{"formula": "rhombohedral GeTiO3", "sg": "R-3", "xc": "rev-vdW-DF2", "remark": "doubtful", "calculated energy band gap [eV]": 1.08}
{"formula": "rhombohedral GaAlO3", "sg": "R3c", "xc": "SevenNet-0 (machine-learned potential)", "average volume per atom [Å^3/atom]": 9.4}
{"formula": "orthorhombic InS", "sg": "Pnnm", "case": "neutral S interstitial, 32-atom cell, In-rich", "xc": "DFT (r2SCAN)", "remark": "doubtful: it relaxed to a cell whose proportions differ from the given one's by over 8%", "formation energy [eV]": 2.42}
{"formula": "HfSTe", "case": "nanosheet, at an in-plane biaxial strain of +2%", "xc": "DFT-PBE", "E_vac − E_VBM [eV]": 4.78}